Relaxed structures from a DFT study of the reaction O-H* + O-Ga(OH)2* → (O)2Ga(OH)* + H2O (condensation; following O-H* + GaMe3 → O-GaMe2* + CH4 and then O-GaMe2* + H2O → O-GaMe(OH)* + CH4 and then O-GaMe(OH)* + H2O → O-Ga(OH)2* + CH4; the grafted Ga is bonded to one O and one OH of the surface) on hydroxylated monoclinic HfO2(-111), with 2.3 terminal OH and 2.3 bridging OH per nm²

They can include metastable forms and reference structures, such as a clean host or a free molecule. Learned potentials proposed many of the starting structures, and made any amorphous part.

A slab (C2GaH17Hf36O78), relaxed in r2SCAN+rVV10 with the first 45 atoms held:
134
Lattice="11.8704 0 0 -4.9449 11.0328 0 0 0 27.5" pbc="T T F"
H 5.751 0.775 6.004
H 0.148 4.439 6
H 6.411 8.122 6.001
O 6.536 0.742 6.556
O 0.933 4.409 6.553
O 7.196 8.091 6.554
H 7.313 2.317 6.789
H 1.708 5.995 6.787
H -3.897 9.674 6.787
O 7.827 3.063 7.194
O 2.221 6.74 7.193
O -3.384 10.418 7.194
O 10.59 0.437 7.717
O 4.985 4.115 7.717
O -0.62 7.793 7.717
O 4.18 0.523 7.891
O -1.425 4.201 7.891
O 4.84 7.878 7.891
O 1.743 1.992 8.309
Hf 9.5 2.307 8.263
O 8.008 5.67 8.308
Hf 3.895 5.984 8.263
O 2.403 9.348 8.307
Hf -1.71 9.662 8.263
Hf 6.26 0.164 8.485
O 8.253 0.694 8.528
Hf 3.756 2.563 8.468
Hf 0.655 3.841 8.484
O 2.648 4.372 8.528
Hf -1.849 6.241 8.467
Hf 6.92 7.519 8.484
O -2.957 8.05 8.527
Hf 4.416 9.918 8.467
Hf 0.508 0.409 8.787
Hf 6.774 4.087 8.787
Hf 1.168 7.764 8.787
O 5.817 2.115 9.188
O 0.213 5.793 9.187
O 6.478 9.47 9.187
O -0.555 2.245 9.378
O 5.71 5.923 9.378
O 0.105 9.6 9.378
O 8.502 3.201 9.728
O 2.897 6.879 9.728
O -2.708 10.556 9.728
O 3.698 2.767 10.434
O -1.906 6.443 10.435
O 4.362 10.126 10.435
O 6.612 0.145 10.789
O 1.008 3.825 10.786
O 7.277 7.512 10.787
O 0.206 0.296 10.941
O 6.469 3.979 10.939
O 0.864 7.654 10.938
Hf 5.491 1.978 11.296
Hf -0.111 5.653 11.294
Hf 6.149 9.332 11.294
Hf -0.269 2.277 11.546
Hf 5.999 5.958 11.548
Hf 0.39 9.629 11.546
O 4.223 0.412 11.615
O -1.38 4.091 11.619
O 4.883 7.77 11.6
O 9.627 1.68 11.683
O 4.025 5.358 11.685
O -1.593 9.036 11.677
Hf -2.697 10.853 11.749
Hf 8.509 3.502 11.759
Hf 2.91 7.172 11.757
Hf 8.36 0.119 11.985
Hf 2.756 3.797 11.985
Hf -2.85 7.465 11.987
O 1.771 1.794 12.355
O 8.029 5.478 12.357
O 2.43 9.147 12.357
O 7.236 1.952 12.498
O 1.633 5.628 12.502
O -3.981 9.306 12.529
O 4.546 3.002 12.844
O -1.053 6.684 12.844
O 5.212 10.346 12.855
O -0.279 2.534 13.576
O 5.987 6.259 13.574
O 0.371 9.878 13.578
O 8.805 3.519 13.924
O 3.205 7.196 13.932
O -2.404 10.878 13.916
O 2.423 3.658 14.082
O -3.168 7.348 14.089
O 3.082 11.019 14.076
Hf 1.472 1.689 14.512
Hf 7.717 5.376 14.542
Hf 2.135 9.03 14.508
O 5.594 1.384 14.734
O -0.008 5.069 14.731
Hf 7.591 1.926 14.799
Hf 4.493 3.206 14.808
Hf 1.991 5.606 14.805
Hf -1.104 6.882 14.807
O 6.277 8.768 14.842
Hf -3.616 9.295 14.768
Hf 5.151 10.575 14.815
O 0.251 0.101 15
Hf -1.262 3.47 15.033
O 6.5 3.756 14.975
O 0.9 7.45 15.008
Hf -0.593 10.824 15.037
Hf 5.032 7.127 15.084
O 9.665 1.565 15.41
O 4.052 5.232 15.411
O -1.564 8.93 15.431
O 3.263 1.658 15.574
O -2.333 5.34 15.569
O 3.916 9.035 15.553
O 0.42 2.717 16.097
O 6.692 6.337 16.051
O 1.079 10.068 16.098
H 0.931 3.469 16.499
H 1.594 10.816 16.5
O 7.3 1.347 16.729
O 1.689 5.022 16.732
O -3.792 8.799 16.833
H -2.891 8.791 17.179
H 8.086 1.308 17.28
H 2.471 4.983 17.288
Ga 7.124 7.272 17.661
H 4.896 8.663 17.706
H -2.515 6.095 18.08
C 5.366 7.883 18.307
H 4.667 7.041 18.372
C 8.504 6.365 18.706
H 8.108 5.444 19.14
H 5.465 8.281 19.32
H -3.015 6.992 19.528

A slab (C2GaH17Hf36O78), relaxed in r2SCAN+rVV10 with the first 45 atoms held:
134
Lattice="11.8704 0 0 -4.9449 11.0328 0 0 0 27.5" pbc="T T F"
H 5.751 0.775 6.004
H 0.148 4.439 6
H 6.411 8.122 6.001
O 6.536 0.742 6.556
O 0.933 4.409 6.553
O 7.196 8.091 6.554
H 7.313 2.317 6.789
H 1.708 5.995 6.787
H -3.897 9.674 6.787
O 7.827 3.063 7.194
O 2.221 6.74 7.193
O -3.384 10.418 7.194
O 10.59 0.437 7.717
O 4.985 4.115 7.717
O -0.62 7.793 7.717
O 4.18 0.523 7.891
O -1.425 4.201 7.891
O 4.84 7.878 7.891
O 1.743 1.992 8.309
Hf 9.5 2.307 8.263
O 8.008 5.67 8.308
Hf 3.895 5.984 8.263
O 2.403 9.348 8.307
Hf -1.71 9.662 8.263
Hf 6.26 0.164 8.485
O 8.253 0.694 8.528
Hf 3.756 2.563 8.468
Hf 0.655 3.841 8.484
O 2.648 4.372 8.528
Hf -1.849 6.241 8.467
Hf 6.92 7.519 8.484
O -2.957 8.05 8.527
Hf 4.416 9.918 8.467
Hf 0.508 0.409 8.787
Hf 6.774 4.087 8.787
Hf 1.168 7.764 8.787
O 5.817 2.115 9.188
O 0.213 5.793 9.187
O 6.478 9.47 9.187
O -0.555 2.245 9.378
O 5.71 5.923 9.378
O 0.105 9.6 9.378
O 8.502 3.201 9.728
O 2.897 6.879 9.728
O -2.708 10.556 9.728
O 3.698 2.767 10.434
O -1.906 6.443 10.435
O 4.362 10.126 10.435
O 6.612 0.145 10.789
O 1.008 3.825 10.785
O 7.277 7.512 10.787
O 0.206 0.296 10.941
O 6.469 3.979 10.939
O 0.864 7.654 10.938
Hf 5.492 1.978 11.296
Hf -0.111 5.653 11.294
Hf 6.148 9.333 11.294
Hf -0.269 2.277 11.547
Hf 5.999 5.958 11.548
Hf 0.39 9.629 11.546
O 4.223 0.412 11.615
O -1.38 4.091 11.618
O 4.883 7.77 11.6
O 9.627 1.68 11.683
O 4.025 5.358 11.685
O -1.593 9.036 11.678
Hf -2.697 10.853 11.749
Hf 8.509 3.502 11.758
Hf 2.91 7.172 11.757
Hf 8.361 0.119 11.986
Hf 2.756 3.797 11.985
Hf -2.85 7.465 11.987
O 1.771 1.794 12.355
O 8.029 5.478 12.356
O 2.43 9.147 12.356
O 7.236 1.952 12.498
O 1.633 5.628 12.501
O -3.982 9.307 12.53
O 4.545 3.002 12.844
O -1.053 6.684 12.844
O 5.212 10.344 12.857
O -0.279 2.534 13.576
O 5.988 6.26 13.575
O 0.371 9.879 13.577
O 8.806 3.519 13.924
O 3.205 7.196 13.932
O -2.403 10.878 13.916
O 2.423 3.658 14.082
O -3.169 7.348 14.088
O 3.082 11.02 14.076
Hf 1.472 1.689 14.512
Hf 7.717 5.375 14.541
Hf 2.134 9.031 14.507
O 5.594 1.384 14.734
O -0.008 5.069 14.731
Hf 7.591 1.926 14.798
Hf 4.493 3.207 14.808
Hf 1.992 5.606 14.805
Hf -1.104 6.882 14.806
O 6.277 8.768 14.846
Hf -3.616 9.295 14.767
Hf 5.151 10.575 14.818
O 0.251 0.101 15
Hf -1.261 3.47 15.033
O 6.501 3.756 14.974
O 0.9 7.45 15.007
Hf -0.593 10.824 15.037
Hf 5.033 7.127 15.085
O 9.665 1.566 15.411
O 4.052 5.232 15.411
O -1.564 8.93 15.43
O 3.263 1.659 15.574
O -2.333 5.34 15.57
O 3.914 9.037 15.552
O 0.42 2.718 16.097
O 6.692 6.332 16.052
O 1.079 10.068 16.098
H 0.931 3.47 16.5
H 1.594 10.816 16.5
O 7.299 1.347 16.729
O 1.69 5.025 16.732
O -3.79 8.798 16.829
H -2.89 8.787 17.176
H 8.085 1.309 17.28
H 2.471 4.99 17.29
H 4.589 8.117 17.605
Ga 7.118 7.274 17.654
H -2.511 6.126 18.098
C 5.382 7.915 18.333
C 8.491 6.371 18.711
H 5.529 8.857 18.867
H 4.988 7.189 19.049
H 8.102 5.436 19.119
H -3.053 6.988 19.552

A slab (C2GaH17Hf36O78), relaxed in r2SCAN+rVV10 with the first 45 atoms held:
134
Lattice="11.8704 0 0 -4.9449 11.0328 0 0 0 27.5" pbc="T T F"
H 5.751 0.775 6.004
H 0.148 4.439 6
H 6.411 8.122 6.001
O 6.536 0.742 6.556
O 0.933 4.409 6.553
O 7.196 8.091 6.554
H 7.313 2.317 6.789
H 1.708 5.995 6.787
H -3.897 9.674 6.787
O 7.827 3.063 7.194
O 2.221 6.74 7.193
O -3.384 10.418 7.194
O 10.59 0.437 7.717
O 4.985 4.115 7.717
O -0.62 7.793 7.717
O 4.18 0.523 7.891
O -1.425 4.201 7.891
O 4.84 7.878 7.891
O 1.743 1.992 8.309
Hf 9.5 2.307 8.263
O 8.008 5.67 8.308
Hf 3.895 5.984 8.263
O 2.403 9.348 8.307
Hf -1.71 9.662 8.263
Hf 6.26 0.164 8.485
O 8.253 0.694 8.528
Hf 3.756 2.563 8.468
Hf 0.655 3.841 8.484
O 2.648 4.372 8.528
Hf -1.849 6.241 8.467
Hf 6.92 7.519 8.484
O -2.957 8.05 8.527
Hf 4.416 9.918 8.467
Hf 0.508 0.409 8.787
Hf 6.774 4.087 8.787
Hf 1.168 7.764 8.787
O 5.817 2.115 9.188
O 0.213 5.793 9.187
O 6.478 9.47 9.187
O -0.555 2.245 9.378
O 5.71 5.923 9.378
O 0.105 9.6 9.378
O 8.502 3.201 9.728
O 2.897 6.879 9.728
O -2.708 10.556 9.728
O 3.698 2.772 10.435
O -1.906 6.441 10.433
O 4.363 10.128 10.435
O 6.612 0.147 10.789
O 1.01 3.824 10.787
O 7.276 7.512 10.785
O 0.207 0.297 10.941
O 6.468 3.979 10.94
O 0.865 7.654 10.939
Hf 5.49 1.98 11.296
Hf -0.108 5.651 11.292
Hf 6.148 9.332 11.294
Hf -0.269 2.277 11.546
Hf 5.998 5.959 11.548
Hf 0.391 9.63 11.547
O 4.223 0.411 11.612
O -1.378 4.09 11.618
O 4.881 7.77 11.595
O 9.629 1.68 11.685
O 4.025 5.359 11.692
O -1.591 9.034 11.678
Hf -2.696 10.85 11.747
Hf 8.509 3.502 11.758
Hf 2.909 7.172 11.759
Hf 8.361 0.12 11.985
Hf 2.754 3.799 11.994
Hf -2.852 7.464 11.983
O 1.773 1.792 12.355
O 8.03 5.477 12.354
O 2.43 9.15 12.355
O 7.237 1.954 12.498
O 1.631 5.629 12.506
O -3.982 9.306 12.527
O 4.538 2.996 12.848
O -1.053 6.677 12.84
O 5.213 10.345 12.855
O -0.273 2.536 13.578
O 6 6.28 13.57
O 0.373 9.88 13.577
O 8.813 3.521 13.922
O 3.202 7.208 13.935
O -2.401 10.874 13.913
O 2.409 3.653 14.099
O -3.166 7.35 14.084
O 3.087 11.022 14.077
Hf 1.482 1.68 14.504
Hf 7.716 5.378 14.54
Hf 2.138 9.034 14.509
O 5.601 1.379 14.739
Hf 7.594 1.927 14.801
Hf 4.494 3.205 14.812
O -0.004 5.072 14.764
Hf 2.01 5.614 14.821
Hf -1.105 6.886 14.796
O 6.279 8.769 14.842
Hf -3.616 9.294 14.767
Hf 5.154 10.575 14.816
O 0.253 0.102 14.999
Hf -1.262 3.471 15.026
O 6.508 3.754 14.968
O 0.896 7.455 15.003
Hf -0.589 10.823 15.041
Hf 5.034 7.126 15.086
O 4.076 5.215 15.341
O 9.673 1.57 15.415
O -1.564 8.928 15.433
O 3.264 1.647 15.573
O -2.334 5.344 15.57
O 3.92 9.04 15.554
O 0.432 2.713 16.109
O 6.693 6.335 16.05
O 1.08 10.065 16.103
H 0.979 3.412 16.522
H 1.596 10.814 16.504
O 7.307 1.344 16.73
O 1.838 5.231 16.792
O -3.793 8.799 16.832
H -2.893 8.79 17.178
H 8.093 1.308 17.281
H 1.094 5.54 17.314
Ga 7.118 7.272 17.662
H 4.917 8.693 17.722
H -2.515 6.109 18.055
H 4.642 7.046 18.309
C 5.357 7.877 18.299
C 8.511 6.37 18.696
H 8.127 5.445 19.129
H 5.44 8.227 19.33
H -3.003 6.997 19.516

A slab (C2GaH17Hf36O78), relaxed in r2SCAN+rVV10 with the first 45 atoms held:
134
Lattice="11.8704 0 0 -4.9449 11.0328 0 0 0 27.5" pbc="T T F"
H 5.751 0.775 6.004
H 0.148 4.439 6
H 6.411 8.122 6.001
O 6.536 0.742 6.556
O 0.933 4.409 6.553
O 7.196 8.091 6.554
H 7.313 2.317 6.789
H 1.708 5.995 6.787
H -3.897 9.674 6.787
O 7.827 3.063 7.194
O 2.221 6.74 7.193
O -3.384 10.418 7.194
O 10.59 0.437 7.717
O 4.985 4.115 7.717
O -0.62 7.793 7.717
O 4.18 0.523 7.891
O -1.425 4.201 7.891
O 4.84 7.878 7.891
O 1.743 1.992 8.309
Hf 9.5 2.307 8.263
O 8.008 5.67 8.308
Hf 3.895 5.984 8.263
O 2.403 9.348 8.307
Hf -1.71 9.662 8.263
Hf 6.26 0.164 8.485
O 8.253 0.694 8.528
Hf 3.756 2.563 8.468
Hf 0.655 3.841 8.484
O 2.648 4.372 8.528
Hf -1.849 6.241 8.467
Hf 6.92 7.519 8.484
O -2.957 8.05 8.527
Hf 4.416 9.918 8.467
Hf 0.508 0.409 8.787
Hf 6.774 4.087 8.787
Hf 1.168 7.764 8.787
O 5.817 2.116 9.188
O 0.213 5.793 9.187
O 6.478 9.47 9.187
O -0.556 2.245 9.378
O 5.71 5.923 9.378
O 0.104 9.6 9.378
O 8.502 3.201 9.728
O 2.897 6.879 9.728
O -2.708 10.556 9.728
O 3.701 2.77 10.436
O -1.907 6.444 10.433
O 4.359 10.12 10.435
O 6.616 0.157 10.787
O 1.007 3.822 10.789
O 7.273 7.502 10.785
O 0.204 0.299 10.938
O 6.472 3.974 10.941
O 0.864 7.656 10.939
Hf 5.488 1.978 11.294
Hf -0.113 5.656 11.295
Hf 6.154 9.33 11.294
Hf -0.27 2.273 11.547
Hf 5.996 5.954 11.547
O 4.222 0.415 11.599
O -1.382 4.089 11.614
O 4.885 7.768 11.618
Hf 0.393 9.636 11.55
O 9.617 1.681 11.676
Hf 8.513 3.498 11.749
O 4.022 5.358 11.682
O -1.581 9.036 11.684
Hf 2.904 7.179 11.758
Hf -2.695 10.849 11.757
Hf 8.36 0.11 11.986
Hf 2.755 3.797 11.986
Hf -2.849 7.474 11.985
O 1.769 1.792 12.357
O 8.036 5.472 12.355
O 2.424 9.156 12.355
O 7.229 1.951 12.53
O 1.631 5.63 12.497
O -3.973 9.305 12.502
O -1.06 6.679 12.843
O 5.213 10.362 12.844
O 4.552 2.99 12.856
O -0.29 2.522 13.578
O 5.986 6.211 13.577
O 0.381 9.937 13.575
O 8.807 3.523 13.915
O 3.201 7.197 13.924
O -2.4 10.873 13.932
O 2.421 3.665 14.075
O -3.182 7.335 14.082
O 3.098 11.026 14.088
Hf 1.476 1.675 14.508
Hf 7.737 5.366 14.512
Hf 2.112 9.053 14.539
O -0.012 5.061 14.734
O 6.257 8.746 14.731
O 5.618 1.412 14.844
Hf 7.595 1.94 14.765
Hf 4.49 3.219 14.816
Hf 1.985 5.604 14.799
Hf -1.112 6.884 14.807
Hf -3.615 9.283 14.804
Hf 5.16 10.559 14.807
O 0.24 0.094 15.008
Hf -1.253 3.468 15.038
O 6.516 3.778 15
Hf 5.003 7.147 15.033
O 0.895 7.432 14.973
Hf -0.575 10.807 15.09
O 9.644 1.574 15.432
O 4.059 5.243 15.411
O -1.554 8.908 15.412
O 3.256 1.681 15.548
O -2.342 5.336 15.574
O 3.932 9.018 15.572
O 1.091 10.008 16.047
O 0.419 2.712 16.098
O 6.685 6.395 16.097
H 0.934 3.46 16.5
H 7.196 7.147 16.499
O 1.692 5.025 16.729
O 7.955 8.701 16.733
O 7.415 1.445 16.832
H 8.314 1.426 17.182
H 2.478 4.989 17.28
H -3.133 8.658 17.288
Ga 1.473 10.976 17.641
H 3.781 0.082 17.759
H 4.496 1.668 18.024
C 4.64 0.603 18.205
H 3.638 9.733 18.151
C 2.796 10.072 18.757
H 2.356 9.195 19.236
H 4.541 0.432 19.28
H 3.171 10.727 19.545

A slab (CGaH15Hf36O79), relaxed in r2SCAN+rVV10 with the first 45 atoms held:
132
Lattice="11.8704 0 0 -4.9449 11.0328 0 0 0 27.5" pbc="T T F"
H 5.751 0.775 6.004
H 0.148 4.439 6
H 6.411 8.122 6.001
O 6.536 0.742 6.556
O 0.933 4.409 6.553
O 7.196 8.091 6.554
H 7.313 2.317 6.789
H 1.708 5.995 6.787
H -3.897 9.674 6.787
O 7.827 3.063 7.194
O 2.221 6.74 7.193
O -3.384 10.418 7.194
O 10.59 0.437 7.717
O 4.985 4.115 7.717
O -0.62 7.793 7.717
O 4.18 0.523 7.891
O -1.425 4.201 7.891
O 4.84 7.878 7.891
O 1.743 1.992 8.309
Hf 9.5 2.307 8.263
O 8.008 5.67 8.308
Hf 3.895 5.984 8.263
O 2.403 9.348 8.307
Hf -1.71 9.662 8.263
Hf 6.26 0.164 8.485
O 8.253 0.694 8.528
Hf 3.756 2.563 8.468
Hf 0.655 3.841 8.484
O 2.648 4.372 8.528
Hf -1.849 6.241 8.467
Hf 6.92 7.519 8.484
O -2.957 8.05 8.527
Hf 4.416 9.918 8.467
Hf 0.508 0.409 8.787
Hf 6.774 4.087 8.787
Hf 1.168 7.764 8.787
O 5.817 2.116 9.188
O 0.213 5.793 9.187
O 6.478 9.47 9.187
O -0.556 2.245 9.378
O 5.71 5.923 9.378
O 0.104 9.6 9.378
O 8.502 3.201 9.728
O 2.897 6.879 9.728
O -2.708 10.556 9.728
O 3.697 2.758 10.434
O -1.91 6.442 10.433
O 4.365 10.12 10.433
O 6.613 0.16 10.793
O 1.003 3.82 10.787
O 7.275 7.505 10.789
O 0.205 0.298 10.938
O 6.472 3.972 10.939
O 0.86 7.656 10.942
Hf 5.486 1.975 11.293
Hf -0.114 5.657 11.293
Hf 6.158 9.331 11.295
Hf -0.273 2.271 11.547
Hf 5.996 5.953 11.545
O 4.223 0.414 11.616
O -1.382 4.088 11.619
O 4.89 7.767 11.619
Hf 0.391 9.637 11.581
O 9.615 1.68 11.671
Hf 8.514 3.499 11.745
O 4.021 5.356 11.669
Hf 2.905 7.176 11.748
O -1.584 9.036 11.69
Hf -2.691 10.85 11.76
Hf 8.362 0.106 11.979
Hf 2.753 3.799 11.975
Hf -2.849 7.473 11.986
O 2.442 9.153 12.331
O 1.761 1.789 12.36
O 8.034 5.468 12.353
O 7.228 1.953 12.536
O 1.629 5.632 12.49
O -3.966 9.314 12.509
O 4.552 3.002 12.844
O -1.065 6.674 12.84
O 5.217 10.362 12.843
O -0.311 2.503 13.585
O 5.979 6.194 13.578
O 0.391 9.904 13.603
O 8.796 3.517 13.913
O 3.206 7.187 13.913
O -2.392 10.893 13.97
O 2.412 3.671 14.055
O -3.194 7.325 14.079
O 3.103 11.019 14.078
Hf 1.463 1.681 14.51
Hf 7.733 5.36 14.51
Hf 2.118 9.026 14.5
Hf 7.576 1.93 14.743
O -0.02 5.044 14.731
O 6.261 8.741 14.72
O 5.597 1.399 14.813
Hf 4.484 3.229 14.8
Hf 1.978 5.597 14.791
Hf -1.116 6.878 14.803
Hf -3.611 9.281 14.802
Hf 5.158 10.553 14.805
O 0.231 0.094 15.015
Hf -1.269 3.462 15.042
O 6.514 3.767 15.017
Hf 5.004 7.147 15.031
O 0.895 7.41 14.962
Hf -0.6 10.818 15.177
O 4.051 5.242 15.416
O -1.556 8.88 15.394
O 9.595 1.577 15.465
O 3.228 1.75 15.568
O -2.35 5.328 15.577
O 3.944 9.009 15.572
O 1.181 9.941 16.036
O 0.399 2.71 16.107
O 6.682 6.394 16.1
H 0.918 3.463 16.497
H 7.197 7.145 16.497
O 1.688 5.009 16.726
O 7.955 8.71 16.734
O 7.308 1.42 16.856
O 4.475 0.202 17.336
H 8.18 1.473 17.267
H 2.492 4.969 17.251
H -3.122 8.679 17.275
H 4.018 1.015 17.572
Ga 1.403 10.933 17.553
H 3.123 9.949 19.115
C 2.124 10.365 19.253
H 1.49 9.595 19.691
H 7.135 0.167 19.951

A slab (CGaH15Hf36O79), relaxed in r2SCAN+rVV10 with the first 45 atoms held:
132
Lattice="11.8704 0 0 -4.9449 11.0328 0 0 0 27.5" pbc="T T F"
H 5.751 0.775 6.004
H 0.148 4.439 6
H 6.411 8.122 6.001
O 6.536 0.742 6.556
O 0.933 4.409 6.553
O 7.196 8.091 6.554
H 7.313 2.317 6.789
H 1.708 5.995 6.787
H -3.897 9.674 6.787
O 7.827 3.063 7.194
O 2.221 6.74 7.193
O -3.384 10.418 7.194
O 10.59 0.437 7.717
O 4.985 4.115 7.717
O -0.62 7.793 7.717
O 4.18 0.523 7.891
O -1.425 4.201 7.891
O 4.84 7.878 7.891
O 1.743 1.992 8.309
Hf 9.5 2.307 8.263
O 8.008 5.67 8.308
Hf 3.895 5.984 8.263
O 2.403 9.348 8.307
Hf -1.71 9.662 8.263
Hf 6.26 0.164 8.485
O 8.253 0.694 8.528
Hf 3.756 2.563 8.468
Hf 0.655 3.841 8.484
O 2.648 4.372 8.528
Hf -1.849 6.241 8.467
Hf 6.92 7.519 8.484
O -2.957 8.05 8.527
Hf 4.416 9.918 8.467
Hf 0.508 0.409 8.787
Hf 6.774 4.087 8.787
Hf 1.168 7.764 8.787
O 5.817 2.116 9.188
O 0.213 5.793 9.187
O 6.478 9.47 9.187
O -0.556 2.245 9.378
O 5.71 5.923 9.378
O 0.104 9.6 9.378
O 8.502 3.201 9.728
O 2.897 6.879 9.728
O -2.708 10.556 9.728
O 3.697 2.758 10.434
O -1.91 6.442 10.433
O 4.364 10.12 10.433
O 6.613 0.16 10.794
O 1.003 3.82 10.786
O 7.275 7.504 10.789
O 0.205 0.298 10.937
O 6.472 3.972 10.939
O 0.861 7.656 10.942
Hf 5.486 1.975 11.293
Hf -0.114 5.657 11.293
Hf 6.158 9.331 11.295
Hf -0.273 2.271 11.547
Hf 5.996 5.953 11.545
O 4.223 0.414 11.616
O -1.382 4.088 11.619
O 4.89 7.767 11.619
Hf 0.391 9.637 11.582
O 9.615 1.68 11.671
Hf 8.514 3.499 11.745
O 4.021 5.356 11.668
Hf 2.905 7.176 11.748
O -1.584 9.036 11.689
Hf -2.691 10.85 11.76
Hf 8.362 0.106 11.979
Hf 2.753 3.799 11.975
Hf -2.849 7.473 11.986
O 2.442 9.153 12.331
O 1.761 1.789 12.36
O 8.034 5.468 12.354
O 7.228 1.953 12.536
O 1.629 5.631 12.491
O -3.966 9.314 12.509
O 4.552 3.002 12.844
O -1.065 6.674 12.84
O 5.217 10.362 12.843
O -0.311 2.503 13.584
O 5.979 6.193 13.578
O 0.391 9.903 13.603
O 8.796 3.516 13.913
O 3.206 7.188 13.913
O -2.392 10.893 13.97
O 2.412 3.671 14.054
O -3.194 7.325 14.079
O 3.103 11.019 14.079
Hf 1.463 1.681 14.509
Hf 7.732 5.36 14.51
Hf 2.117 9.026 14.501
Hf 7.576 1.929 14.743
O -0.02 5.044 14.731
O 6.26 8.74 14.719
O 5.597 1.399 14.812
Hf 4.483 3.229 14.8
Hf 1.977 5.597 14.791
Hf -1.116 6.878 14.803
Hf -3.611 9.281 14.803
Hf 5.158 10.553 14.805
O 0.231 0.093 15.015
Hf -1.269 3.462 15.041
O 6.514 3.767 15.017
Hf 5.004 7.147 15.031
O 0.895 7.41 14.963
Hf -0.6 10.818 15.178
O 4.051 5.242 15.415
O -1.556 8.88 15.394
O 9.596 1.577 15.465
O 3.228 1.75 15.567
O -2.35 5.328 15.576
O 3.944 9.009 15.572
O 1.181 9.942 16.037
O 0.399 2.709 16.107
O 6.682 6.393 16.099
H 0.918 3.463 16.497
H 7.197 7.145 16.496
O 1.689 5.005 16.725
O 7.954 8.709 16.734
O 7.307 1.42 16.856
O 4.474 0.202 17.336
H 8.178 1.475 17.269
H 2.492 4.962 17.251
H -3.124 8.68 17.277
H 4.016 1.012 17.578
Ga 1.402 10.933 17.555
H 3.069 9.843 19.098
C 2.126 10.367 19.255
H 1.433 9.689 19.752
H 7.253 0.187 19.909

A slab (CGaH15Hf36O79), relaxed in r2SCAN+rVV10 with the first 45 atoms held:
132
Lattice="11.8704 0 0 -4.9449 11.0328 0 0 0 27.5" pbc="T T F"
H 5.751 0.775 6.004
H 0.148 4.439 6
H 6.411 8.122 6.001
O 6.536 0.742 6.556
O 0.933 4.409 6.553
O 7.196 8.091 6.554
H 7.313 2.317 6.789
H 1.708 5.995 6.787
H -3.897 9.674 6.787
O 7.827 3.063 7.194
O 2.221 6.74 7.193
O -3.384 10.418 7.194
O 10.59 0.437 7.717
O 4.985 4.115 7.717
O -0.62 7.793 7.717
O 4.18 0.523 7.891
O -1.425 4.201 7.891
O 4.84 7.878 7.891
O 1.743 1.992 8.309
Hf 9.5 2.307 8.263
O 8.008 5.67 8.308
Hf 3.895 5.984 8.263
O 2.403 9.348 8.307
Hf -1.71 9.662 8.263
Hf 6.26 0.164 8.485
O 8.253 0.694 8.528
Hf 3.756 2.563 8.468
Hf 0.655 3.841 8.484
O 2.648 4.372 8.528
Hf -1.849 6.241 8.467
Hf 6.92 7.519 8.484
O -2.957 8.05 8.527
Hf 4.416 9.918 8.467
Hf 0.508 0.409 8.787
Hf 6.774 4.087 8.787
Hf 1.168 7.764 8.787
O 5.817 2.116 9.188
O 0.213 5.793 9.187
O 6.478 9.47 9.187
O -0.556 2.245 9.378
O 5.71 5.923 9.378
O 0.104 9.6 9.378
O 8.502 3.201 9.728
O 2.897 6.879 9.728
O -2.708 10.556 9.728
O 3.697 2.758 10.434
O -1.91 6.442 10.433
O 4.365 10.12 10.433
O 6.613 0.16 10.793
O 1.003 3.82 10.786
O 7.275 7.504 10.789
O 0.204 0.298 10.937
O 6.472 3.972 10.939
O 0.861 7.656 10.942
Hf 5.486 1.975 11.293
Hf -0.114 5.657 11.293
Hf 6.157 9.331 11.295
Hf -0.273 2.271 11.547
Hf 5.996 5.953 11.545
O 4.223 0.414 11.615
O -1.382 4.088 11.619
O 4.89 7.767 11.618
Hf 0.391 9.637 11.581
O 9.615 1.68 11.671
Hf 8.514 3.499 11.745
O 4.021 5.356 11.668
Hf 2.905 7.176 11.748
O -1.584 9.036 11.689
Hf -2.691 10.85 11.76
Hf 8.362 0.107 11.979
Hf 2.753 3.799 11.975
Hf -2.849 7.473 11.986
O 2.442 9.153 12.331
O 1.761 1.789 12.36
O 8.034 5.468 12.353
O 7.228 1.953 12.536
O 1.629 5.632 12.49
O -3.966 9.314 12.509
O 4.552 3.002 12.844
O -1.065 6.674 12.84
O 5.217 10.363 12.842
O -0.311 2.503 13.584
O 5.979 6.193 13.578
O 0.391 9.903 13.603
O 8.796 3.517 13.913
O 3.206 7.187 13.913
O -2.391 10.893 13.97
O 2.412 3.671 14.054
O -3.194 7.325 14.079
O 3.103 11.019 14.079
Hf 1.463 1.681 14.509
Hf 7.733 5.36 14.51
Hf 2.118 9.026 14.5
Hf 7.575 1.93 14.743
O -0.02 5.044 14.73
O 6.261 8.741 14.72
O 5.597 1.399 14.812
Hf 4.483 3.23 14.801
Hf 1.976 5.597 14.791
Hf -1.116 6.878 14.803
Hf -3.611 9.281 14.802
Hf 5.158 10.553 14.805
O 0.232 0.093 15.016
Hf -1.269 3.462 15.041
O 6.514 3.767 15.017
Hf 5.004 7.147 15.031
O 0.895 7.41 14.961
Hf -0.6 10.817 15.177
O 4.051 5.242 15.415
O -1.556 8.88 15.393
O 9.595 1.577 15.466
O 3.228 1.751 15.568
O -2.35 5.328 15.576
O 3.944 9.009 15.572
O 1.182 9.941 16.036
O 0.399 2.709 16.107
O 6.682 6.393 16.099
H 0.918 3.462 16.497
H 7.197 7.145 16.496
O 1.688 5.008 16.726
O 7.955 8.709 16.733
O 7.307 1.421 16.856
O 4.474 0.201 17.335
H 8.177 1.476 17.269
H 2.491 4.967 17.251
H -3.122 8.679 17.276
H 4.017 1.013 17.573
Ga 1.402 10.933 17.553
H 3.163 10.068 19.143
C 2.121 10.367 19.255
H 1.557 9.515 19.633
H 7.013 0.139 19.988
